First-principles data

Y₄AsP₂ (space group P2₁/m), Y-site Zr (next to 4 P), 1 out of 16 | PET-MAD-S 1.6 (machine-learned potential) | substitutional energy: 1.0 eV
Pb₆S₅Te (space group C2/m) | r²SCAN+SOC | calculated min. direct gap: 0.191 eV
Ag2SnSe2Te (space group Cm), As substituting for Te, 1 in 6 | DFT (r2SCAN) | substitutional energy: 0.6 eV
Y₅InGa₂ (space group Fmmm) | DFT (r2SCAN) | D(E) averaged from about 0.4 eV below to about 0.4 eV above E_F: 0.833 states/eV per atom
NbSi₁₅N₁₆O₈ (space group P1) | AM05 | max. atomic spin moment m_s: 0.726 μ_B
RuFeP₂ (space group Pmc2₁), Fe-site Co, 1 out of 8 | DFT-PBEsol | D(E) averaged from about 0.4 eV below to about 0.4 eV above E_F: 0.497 states/eV per atom | total magnetization of the cell: 0.000 μ_B | max. atomic spin moment m_s: 0.000 μ_B | electron spin polarization in an energy window around E_F: -1.62 %
RuIrO4 (space group I41md) | r²SCAN+D3(BJ) | mean atomic volume: 10 Å³ per atom
Ta₂NbMo₂S₁₀ (space group P1), S-site I (site 5 of 10), 1 out of 20 | optB86b-vdW | D(E) averaged from about 0.4 eV below to about 0.4 eV above E_F: 0.402 states/eV per atom
HgZnSe₂ (space group Cm) | PET-MAD-S 1.6 (machine-learned potential) | mean atomic volume: 26 Å³ per atom
Mg₂FeO₄ (space group Fddd), neutral interstitial O, supercell of 28 atoms | revTPSS | D(E) averaged from about 0.4 eV below to about 0.4 eV above E_F: 0.337 states/eV per atom | electron spin polarization in an energy window around E_F: 94.59 % | total magnetization of the cell: 16 μ_B | max. atomic spin moment m_s: 3.472 μ_B
Nb₅Ni, slab cut parallel to the (010) plane, roughly 13 Å in thickness, a {110} face of the cubic parent, outermost niobium substituted with titanium | DFT-PBEsol | average nearest-neighbour interatomic distance: 2.643 Å | separation of the outermost nuclei along the surface normal: 10.93 Å | nearest-neighbour separation between a substitutional atom and the host film: 2.679 Å
Ti₃InS₆ (space group R-3) | hybrid DFT (HSE06) | D(E) averaged from about 0.2 eV below to about 0.2 eV above E_F: 0.335 states/eV per atom